Al₀.₆₇Sc₀.₃₃N in the flat-layer P6_3/mmc-type hexagonal structure (planarity imposed), cation sites 6.25% occupied by Ge and 2.08% vacant for charge neutrality, stress-free, one quasi-random Al28Sc16Ge3N48 cell by HSE06 on r2SCAN+rVV10 geometries (remark: not checked against measurements) -> valence-band maximum relative to that of the wurtzite phase, aligned at the anions 0.53 eV, CBO with respect to the wurtzite phase (anion-aligned, positive if higher than in wurtzite) -0.09 eV
Ga₀.₇₅Sc₀.₂₅N, layered hexagonal, buckling suppressed by constraint, In dopant on 8.33% of cation sites, stress-free, one quasi-random Ga32Sc12In4N48 cell by HSE06 on r2SCAN+rVV10 geometries (remark: not checked against measurements) -> valence-band maximum relative to that of the wurtzite phase, aligned at the anions 0.72 eV, CBO with respect to the wurtzite phase (anion-aligned, positive if higher than in wurtzite) 0.00 eV
zinc blende AlN with La on 4.17% of the cation sites, stress-free, one quasi-random Al46La2N48 cell by HSE06 on r2SCAN+rVV10 geometries (remark: not checked against measurements) -> valence-band maximum relative to that of the wurtzite phase, aligned at the anions 0.01 eV, CBO with respect to the wurtzite phase (anion-aligned, positive if higher than in wurtzite) -0.72 eV
Y-doped rocksalt AlN with 16.7% of the cation sites substituted, stress-free, one quasi-random Al40Y8N48 cell by HSE06 on r2SCAN+rVV10 geometries (remark: not checked against measurements) -> valence-band maximum relative to that of the wurtzite phase, aligned at the anions 0.62 eV, CBO with respect to the wurtzite phase (anion-aligned, positive if higher than in wurtzite) -0.11 eV
sphalerite-type Al₀.₇₅Sc₀.₂₅N with Ca and Zr occupying 2.08% and 2.08% of the cation sublattice, respectively, stress-free, one quasi-random Al34Sc12ZrCaN48 cell by HSE06 on r2SCAN+rVV10 geometries (remark: not checked against measurements) -> valence-band maximum relative to that of the wurtzite phase, aligned at the anions 0.28 eV, CBO with respect to the wurtzite phase (anion-aligned, positive if higher than in wurtzite) -0.94 eV
zinc blende GaN with Gd on 25% of the cation sites, stress-free, one quasi-random Ga36Gd12N48 cell by HSE06 on r2SCAN+rVV10 geometries (remark: not checked against measurements; 4f levels left out) -> valence-band maximum relative to that of the wurtzite phase, aligned at the anions -0.02 eV, CBO with respect to the wurtzite phase (anion-aligned, positive if higher than in wurtzite) -0.13 eV
sphalerite-type ZnO with Li and Sc occupying 25% and 25% of the cation sublattice, respectively, stress-free, one quasi-random Zn24Li12Sc12O48 cell by HSE06 on r2SCAN+rVV10 geometries (remark: not checked against measurements) -> valence-band maximum relative to that of the wurtzite phase, aligned at the anions -0.23 eV, CBO with respect to the wurtzite phase (anion-aligned, positive if higher than in wurtzite) -0.12 eV
Sc-doped zinc-blende AlN (41.7% of cations replaced), stress-free, one quasi-random Al28Sc20N48 cell by HSE06 on r2SCAN+rVV10 geometries (remark: not checked against measurements) -> valence-band maximum relative to that of the wurtzite phase, aligned at the anions -0.24 eV, CBO with respect to the wurtzite phase (anion-aligned, positive if higher than in wurtzite) -0.48 eV
layered h-Al₀.₆₇Sc₀.₃₃N (constrained flat) with 18.8 cat.% Zn and charge-compensating nitrogen vacancies (6.25% of N sites), stress-free, one quasi-random Al23Sc16Zn9N45 cell by HSE06 on r2SCAN+rVV10 geometries (remark: not checked against measurements) -> valence-band maximum relative to that of the wurtzite phase, aligned at the anions 0.51 eV, CBO with respect to the wurtzite phase (anion-aligned, positive if higher than in wurtzite) 0.24 eV
Er-doped rocksalt GaN with 33.3% of the cation sites substituted, stress-free, one quasi-random Ga32Er16N48 cell by HSE06 on r2SCAN+rVV10 geometries (remark: not checked against measurements; 4f levels left out) -> valence-band maximum relative to that of the wurtzite phase, aligned at the anions 0.57 eV, CBO with respect to the wurtzite phase (anion-aligned, positive if higher than in wurtzite) 0.05 eV
In-doped zinc-blende Al₀.₆₇Sc₀.₃₃N (4.17% of cations replaced), stress-free, one quasi-random Al30Sc16In2N48 cell by HSE06 on r2SCAN+rVV10 geometries (remark: not checked against measurements) -> valence-band maximum relative to that of the wurtzite phase, aligned at the anions -0.21 eV, CBO with respect to the wurtzite phase (anion-aligned, positive if higher than in wurtzite) -0.72 eV
cubic (zinc blende) GaN with 4.17% cation substitution by Be and 4.17% anion substitution by O, stress-free, one quasi-random Ga46Be2N46O2 cell by HSE06 on r2SCAN+rVV10 geometries (remark: not checked against measurements) -> valence-band maximum relative to that of the wurtzite phase, aligned at the anions 0.01 eV, CBO with respect to the wurtzite phase (anion-aligned, positive if higher than in wurtzite) -0.18 eV
layered hexagonal (held flat) Zn0.67Mg0.33O with Sn on 2.08% of the cation sites and compensating vacancies on 2.08% of the cation sites, stress-free, one quasi-random Zn30Mg16SnO48 cell by HSE06 on r2SCAN+rVV10 geometries (remark: not checked against measurements) -> valence-band maximum relative to that of the wurtzite phase, aligned at the anions -0.13 eV, CBO with respect to the wurtzite phase (anion-aligned, positive if higher than in wurtzite) 0.18 eV
GaN, layered hexagonal, buckling suppressed by constraint, Sc dopant on 45.8% of cation sites, stress-free, one quasi-random Ga26Sc22N48 cell by HSE06 on r2SCAN+rVV10 geometries (remark: not checked against measurements) -> valence-band maximum relative to that of the wurtzite phase, aligned at the anions 0.93 eV, CBO with respect to the wurtzite phase (anion-aligned, positive if higher than in wurtzite) -0.19 eV
Mg-doped rocksalt ZnO with 41.7% of the cation sites substituted, stress-free, one quasi-random Zn28Mg20O48 cell by HSE06 on r2SCAN+rVV10 geometries (remark: not checked against measurements) -> valence-band maximum relative to that of the wurtzite phase, aligned at the anions 0.46 eV, CBO with respect to the wurtzite phase (anion-aligned, positive if higher than in wurtzite) 0.70 eV
Ca/Zr co-substituted AlN in the layered hexagonal phase, kept flat, with cation-site fractions of 12.5% and 12.5%, respectively, stress-free, one quasi-random Al36Ca6Zr6N48 cell by HSE06 on r2SCAN+rVV10 geometries (remark: not checked against measurements) -> valence-band maximum relative to that of the wurtzite phase, aligned at the anions 0.39 eV, CBO with respect to the wurtzite phase (anion-aligned, positive if higher than in wurtzite) 0.12 eV